Q: What does r²SCAN+D3(BJ) give for P substituting for S (site 1 of 4) in TiMo3S4Se4 [P3m1] (1 in 16)?
A: The lattice constant a is 3.279 Å, the lattice constant c is 24.98 Å, the mean distance from the doped site to its 3 nearest neighbours is 2.409 Å and the change in volume per atom is -0.466 %.

Task: estimate the GGA-PBEsol result for a (0001) slab of In₃Rh₂ [P3̄m1] (10.9 Å thick film).
Answer: work function 4.4 eV

Q: What does LDA give for a Te atom occupying a S lattice site in Zr₂S [P3̄m1] (sublattice concentration 1/9)?
A: The density of states within about 0.4 eV of the Fermi level is 0.539 states/eV per atom.

Task: estimate the GGA-PBEsol result for Ca₄N₂ClI [R3̄m].
Answer: calculated widest gap near the Fermi level 2.124 eV and calculated gap between filled and empty levels 2.124 eV

Q: What does GGA-PBEsol give for CuGaSi2O6 [R3] (remark: doubtful: the gap is so narrow that the bands may be inverted)?
A: The mean electron mass is 0.36 m_e.

Q: What does DD-r²SCANH give for ordered Sn₀.₁₂₅Ge₀.₂₅Si₀.₆₂₅ [Pmm2]?
A: The calculated widest gap near the Fermi level is 0.802 eV and the calculated gap between filled and empty levels is 0.802 eV.

Q: What does HISS give for a sheet of ZrTeHI [R3m] (thickness of 2 layers)?
A: The calculated band gap is 1.3 eV.

Task: estimate the HSE result for InCuNi₄ [F4̄3m] (remark: not the ground state; doubtful).
Answer: density of states within about 0.4 eV of the Fermi level 0.609 states/eV per atom

Task: estimate the r²SCAN result for a Mn atom occupying an Al lattice site in B8 AlAs (sublattice concentration 1/18).
Answer: lattice constant a 3.756 Å, lattice constant c 5.909 Å, mean distance from the doped site to its 6 nearest neighbours 2.632 Å and change in volume per atom -0.122 %

Q: What does GGA-PBEsol give for a (001) slab of AlPtLu [Pnma] (11.5 Å thick film)?
A: The density of states within about 0.2 eV of the Fermi level is 0.635 states/eV per atom.

Q: What does r²SCAN-L give for SnGeSe₃ [P2₁/c] (remark: doubtful: it includes the strain energy of another functional's geometry)?
A: The energy of formation is -0.3 eV/atom.

Q: What does rVV10 give for a sheet of NiSe [P3̄m1] (1L)?
A: The cleavage energy is 0.5 J/m2.